Simulation summary

At the r²SCAN level, chalcopyrite LiInTe2 (I-42d) shows a pressure coefficient of the mean refractive index of 17.43 10⁻³ per GPa, a highest photoelastic stress coefficient of 39.42 per TPa, a maximum acousto-optical figure of merit n⁶p²/(ρv³) for longitudinal sound waves of 26.15 10⁻¹⁵ s³/kg and a highest value of the Brillouin figure n⁷p²/(ρv) of 483.4 10⁻⁹ m² s/kg.

At the HSE06 level, NaSbSe2 (R-3m) shows a theoretical E$_{g}$^dir of 1.41 eV. When NaSbSe2 (Fm-3m) is measured, the band gap is 1.3 eV (298 K, approximate).

According to a calculation of effective masses (r²SCAN on HSE06's structure, without spin-orbit coupling), In2ZrSi3O9 (P63/m) has an averaged hole mass from the r2SCAN meta-GGA of 1.24 mₑ, an electron DOS mass of 3.45 mₑ, a smallest principal value of the conduction-band effective mass tensor of 0.41 mₑ, a m*$_{e}$ along the heaviest axis of 5.88 mₑ, an energy separation to the next conduction band at the CBM of 0.47 eV and a hole density-of-states effective mass of 1.62 mₑ.

According to r²SCAN, orthorhombic Cu$_{4}$BaRaAs$_{4}$ (Cmmm, #65) has a current spin polarization (I$_{maj}$ − I$_{min}$)/(I$_{maj}$ + I$_{min}$) of 0.0 %.

According to r²SCAN+rVV10, Tl2W2O7 (Amm2) has a formation energy of -1.91 eV per atom.

According to r²SCAN+rVV10, trigonal UBi$_{2}$O$_{6}$ (P$\bar{3}$m1, #164) (remark: without LO-TO splitting) has a highest-frequency Γ mode without LO–TO splitting of 643 cm⁻¹.

According to scattering in proportion to the density of states in r²SCAN with spin-orbit coupling, hexagonal CuKTe (P6$_{3}$/mmc, #194) (temperature: 600, doping: 20) has a S (n-type, 10²⁰ cm⁻³, 600 K, τ ∝ 1/DOS) of 5 μV/K and a Seebeck coefficient at 600 K and a hole concentration of 10²⁰ cm⁻³ (scattering rate proportional to the DOS) of 70 μV/K.

At the r²SCAN level, V2MoO8 (Pmn21) shows a high-frequency dielectric constant of 5.30, a minimum optical vibrational frequency of -250 cm⁻¹, a highest phonon frequency at Γ with the non-analytical term correction of 1067 cm⁻¹, a maximum refractive index n over all polarization directions of 2.58 and a largest principal Born effective charge of V of 10.78 e.

At the PBEsol, from the optical spectrum level, cubic Pd$_{4}$Y$_{3}$Sr (Im$\bar{3}$m, #229) (wavelength: 633, thickness: 10) shows a Drude plasma energy ħω_p of 5.67 eV.

At the HSE06 level, orthorhombic ZnMgSbN$_{3}$ (Cmc2$_{1}$, #36) shows a theoretical band gap E$_{g}$ of 1.71 eV.

According to r²SCAN, orthorhombic Ti$_{2}$ScN$_{3}$ (Immm, #71) has a theoretical density of 5.05 g/cm³, an energy above the convex hull of competing phases of 18 meV per atom, a cohesive energy per atom of 6.63 eV per atom and a density of states at the Fermi level of 0.34 per eV per atom.

According to r²SCAN+rVV10, orthorhombic InAuBaSb (Cmcm, #63) has a magnetic moment per atom of 0.00 μ_B/atom.

At the PBEsol level, cubic GaMgLi$_{2}$ (F$\bar{4}$3m, #216) shows an electron-phonon resistivity at 300 K along the direction of highest conductivity of 9.19 μΩ-cm, a ratio of the resistivity along the least conductive direction to that along the most conductive of 1.00, a line resistivity at 8 nm linewidth and 300 K (square cross-section) of 23.0 μΩ-cm and a density × phonon-limited electrical resistivity at 300 K of 24.1 μΩ cm g/cm³.

According to r²SCAN, tetragonal Ir$_{2}$LaGeSi (I4mm, #107) has a theoretical band gap E$_{g}$ of 0.00 eV.

At the r²SCAN+rVV10 level, rhombohedral La$_{2}$N$_{4}$C (R$\bar{3}$m, #166) shows a formation energy of -0.98 eV per atom.

At the r²SCAN level, tetragonal OsMgSc$_{2}$ (P4/mmm, #123) shows a r2SCAN electron-phonon resistivity at 300 K in the lowest-resistivity direction of 8.57 μΩ-cm, a r2SCAN electrical resistivity anisotropy ratio (max/min) of 3.1, a phonon contribution to the electrical resistivity at 77 K (Ziman formula) of 2.01 μΩ-cm, a phonon-limited temperature coefficient of resistivity α (r2SCAN, 300 K) of 0.377 % per K, a r2SCAN Drude scattering time τ at 300 K of 29.5 fs and a r2SCAN plasma frequency of 3.26 eV.